{"compound": "the intermediate in the aqueous oxidation of the Ge-Ge bond of Ge(OGeH3)3-GeH3 (a cluster model of germanium under its native oxide) by H2O2", "system": "3 further explicit waters, etchant at 1 mol/L, multistep oxidation; at this point: adduct", "method": "B3LYP-D4/C-PCM", "distance between the central Ge and the leaving Ge [Å]": 2.450}